{"compound": "BeCu2GeTe4", "space_group": "I-4", "system": "neutral Ge interstitial, 40-atom cell", "method": "r2SCAN", "calculated widest gap near the Fermi level [eV]": 0.429, "calculated gap between filled and empty levels [eV]": 0.079}
{"compound": "Co8Ni", "space_group": "I4/mmm", "system": "neutral carbon at an interstitial site (C(i)), calculated in a cell of 27 atoms", "method": "PBEsol", "largest shift of a host atom [Å]": 0.102}